amorphous InGaZnO4 generated with a cooling rate of 270 K/ps, O atom (bonded to 3 Ga; 2.71 Å from the defect) at an O vacancy (charge +2; the missing O was bonded to 1 Ga and 2 Zn; nearest metals Zn at 2.2 Å, Zn at 2.4 Å, Ga at 2.5 Å, Ga at 2.7 Å and Ga at 2.7 Å) by r2SCAN (remark: such values missed their lab check; a learned potential made the glass; includes a lasting rearrangement of the glass; the sign means little, as η is near 1) → oxygen-17 quadrupolar coupling C_Q 3.82 MHz, asymmetry parameter η of the electric field gradient tensor 0.96
amorphous SiO2 with 4.1 OH per nm², band of the umbrella of CH3 bonded to N (2 modes per cell) at the reacting site after the step O-H* + SiMe3(NMe2) → O-SiMe2(NMe2)* + CH4, 1.5 nm² cell by rev-vdW-DF2 (remark: not checked against measurements; one small patch, and a learned potential made the glass; the product may have lower forms) → integrated IR absorption intensity per cell, polarised along the surface normal 0.3 km/mol